First-principles data

Task: estimate the r2SCAN result for the (010) facet of intermetallic PdGa3Sn (P2_1/m) (t_film = 3.9 Å).
Answer: surface formation energy 0.62 J/m2

Q: What does r2SCAN+D3(BJ)-ATM give for the (110) facet of calcium copper oxide (CaCuO2) (Cmmm) (t_film = 8.1 Å)?
A: The surface formation energy is 1.53 J/m2.